Computed values

Within PBEsol, MoRhAl in #107 is found to have a compression modulus of 227 GPa. RbLiTlSb in #160 was studied in PET-OMat-S (machine-learned potential), where its compression modulus equals 15 GPa. Within LDA, AgHg2InTe2Se2 in #42 is found to have a compression modulus of 52 GPa. Sn2PtS6 in #12 was studied in r²SCAN+rVV10, where its compression modulus equals 39 GPa. BAl2PAs2 in I-4m2 was studied in LDA, where its compression modulus equals 97 GPa. Sn2GeSi5 in Pmm2 was studied in PET-OMat-S (machine-learned potential), where its compression modulus equals 66 GPa. Within LDA, NbRhGe in F-43m is found to have a compression modulus of 202 GPa. Cs2RuBr5Cl in #107 was studied in PBEsol, where its compression modulus equals 12 GPa. Within HSE06, LaYCo in #71 is found to have a compression modulus of 43 GPa. Zr4InB2S in #187 was studied in SevenNet-0 (machine-learned potential), where its compression modulus equals 117 GPa. ZrTi2InC in #123 was studied in PET-OMat-S (machine-learned potential), where its compression modulus equals 136 GPa. LaHBrI in P63mc was studied in vdW-DF3-opt1, where its compression modulus equals 25 GPa. Within PBEsol, CdZn5S3Te3 in #156 is found to have a compression modulus of 56 GPa. Ag4Au2TaNbSe4S4 in #25 was studied in PET-MAD-S 1.6 (machine-learned potential), where its compression modulus equals 24 GPa. Within MACE-MPA-0 (machine-learned potential), AgIn5 in #123 is found to have a compression modulus of 37 GPa. Hf6ZrTiRh4 in #107 was studied in PBEsol, where its compression modulus equals 159 GPa.